Mn2Fe3Al3 (Immm) was studied in r2SCAN meta-GGA, where its elastic stiffness constant C44 equals 151 GPa, its elastic stiffness constant C55 equals 86.7 GPa and its elastic stiffness constant C66 equals 103 GPa.

Within r²SCAN+U, nickel arsenate (Ni3(AsO4)2) (Cmce, #64) is found to have an elastic stiffness constant C44 of 73.4 GPa, an elastic stiffness constant C55 of 84.7 GPa and an elastic stiffness constant C66 of 70.7 GPa.

La2Cu2AsO2S (P4mm, #99) was studied in r2SCAN meta-GGA, where its elastic stiffness constant C11 equals 164 GPa, its elastic stiffness constant C12 equals 55.2 GPa, its elastic stiffness constant C13 equals 57.6 GPa, its elastic stiffness constant C33 equals 106 GPa, its elastic stiffness constant C44 equals 42.0 GPa and its elastic stiffness constant C66 equals 51.8 GPa.

Co4AuSe8 (F-43m, #216) was studied in r2SCAN meta-GGA, where its elastic stiffness constant C11 equals 92.2 GPa, its elastic stiffness constant C12 equals 63.8 GPa and its elastic stiffness constant C44 equals 20.4 GPa.

Ag2GaSe2S (Cc) was studied in r2SCAN meta-GGA, where its elastic stiffness constant C11 equals 78.4 GPa, its elastic stiffness constant C12 equals 51.0 GPa, its elastic stiffness constant C13 equals 46.1 GPa, its elastic stiffness constant C22 equals 83.0 GPa, its elastic stiffness constant C23 equals 46.8 GPa and its elastic stiffness constant C33 equals 82.2 GPa.

Within r2SCAN meta-GGA, Cs2RbCo(CN)6 (P21/c) is found to have an elastic stiffness constant C46 of -1.2 GPa.

Within r2SCAN meta-GGA, Ba2Mg12Ga7 (P-3) is found to have an elastic stiffness constant C11 of 62.7 GPa, an elastic stiffness constant C12 of 41.6 GPa, an elastic stiffness constant C13 of 25.3 GPa, an elastic stiffness constant C33 of 76.1 GPa, an elastic stiffness constant C44 of 24.0 GPa and an elastic stiffness constant C14 of -12.3 GPa.

Within r2SCAN meta-GGA, Hf6FeAl2 (P-62m) is found to have an elastic stiffness constant C11 of 201 GPa, an elastic stiffness constant C12 of 88.9 GPa, an elastic stiffness constant C13 of 72.5 GPa, an elastic stiffness constant C33 of 186 GPa and an elastic stiffness constant C44 of 76.6 GPa.

Zr2IrAu (Amm2, #38) was studied in r2SCAN meta-GGA, where its elastic stiffness constant C11 equals 259 GPa, its elastic stiffness constant C12 equals 172 GPa, its elastic stiffness constant C13 equals 136 GPa, its elastic stiffness constant C22 equals 179 GPa, its elastic stiffness constant C23 equals 108 GPa and its elastic stiffness constant C33 equals 278 GPa.

DyWO4Cl (C2/m) was studied in r2SCAN meta-GGA, where its elastic stiffness constant C46 equals 5.4 GPa.

G-phase Zr6Ni7Al16 was studied in r2SCAN meta-GGA, where its elastic stiffness constant C11 equals 253 GPa, its elastic stiffness constant C12 equals 85.9 GPa and its elastic stiffness constant C44 equals 114 GPa.

Within r²SCAN+rVV10, La4GePSe2 (P2/m, #10) is found to have an elastic stiffness constant C44 of 57.3 GPa, an elastic stiffness constant C55 of 56.8 GPa, an elastic stiffness constant C66 of 43.5 GPa, an elastic stiffness constant C15 of -21.0 GPa, an elastic stiffness constant C25 of 20.9 GPa and an elastic stiffness constant C35 of 0.2 GPa.